First-principles data

r²SCAN+D3(BJ) gives KBiO2 [C2/c] a calculated band gap Eg of 2.08 eV.

SOGGA gives Sn5Si3 [P-43m] a bulk modulus B0 of 57 GPa.

HISS predicts that NbTaAl6 [C2/m] has a calculated band gap Eg of 0.00 eV.

PBEsol predicts that silver lanthanum double molybdate (LaAgMo2O8) [I-4] has a stiffness matrix element C33 of 111.4 GPa, a stiffness matrix element C44 of 18.14 GPa, a ν_VRH of 0.363, a longitudinal wave velocity of the polycrystalline aggregate of 4.434 km/s, a polycrystalline transverse sound velocity of 2.058 km/s and an elastic Debye temperature θD of 289.1 K.

LDA gives CuIn2 [Fm-3m] an atomic volume of 19.6 Å³ per atom.

PBEsol gives BaMnSnSb [Cmcm] an electronic DOS in a window of about ±0.4 eV centered on the Fermi energy of 0.600 states/eV per atom, a degree of spin polarisation around EF of -16.02 % and a maximum spin magnetic moment on a single atom of 3.005 μB.

r2SCAN gives MgCrO4 [Cmcm] a Hill shear modulus of 48.08 GPa, a Young's modulus (Voigt–Reuss–Hill average) of 118.3 GPa, a ν_VRH of 0.230, a longitudinal wave velocity of the polycrystalline aggregate of 6.528 km/s and a polycrystalline transverse sound velocity of 3.865 km/s.

PET-OMat-S (machine-learned potential) gives PtAg5 [Cmmm] a lowest zone-centre optic mode frequency (negative when imaginary) of 88.66 cm⁻¹.

PET-OMAD-S (machine-learned potential) predicts that B1 magnesium monoxide (-1% strain applied along the [001] axis) has a strain energy of 0.755 meV per atom and a σ_uniaxial (tensile > 0) of -2.639 GPa.

r2SCAN gives CoPd3 [P4/mmm] (biaxially strained by -1% in the (001) plane) an atomic volume of 14.0 Å³ per atom.

CHGNet 0.3.0+D3(BJ) (machine-learned potential) predicts that Sc3VO4Br4 [Fmm2] (at 3 GPa) has an atomic volume of 18.5 Å³ per atom.

optB88-vdW gives Sn3Ge2 [R3m] a formation energy per atom of 0.03 eV/atom.